DFT results

r²SCAN predicts that MgNi2Sb in Fm-3m has an electrical resistivity at 300 K of 19.0 μΩ·cm.